DFT results

HSE03 run on Zr₃Ru₃Si₂Ge (P6̄2m, hexagonal), P6̄2m ordered phase, 42% dissimilar pairs (remark: doubtful: it includes the strain energy of another functional's geometry) finished: energy difference ΔE with respect to the P6̄2m arrangement having 50% dissimilar-atom pairs = -52.53 meV/atom
r2SCAN run on Hf₆GeAs₂ (P6̄, hexagonal) finished: energy difference ΔE with respect to the P6̄2m arrangement having 50% dissimilar-atom pairs = 5.933 meV/atom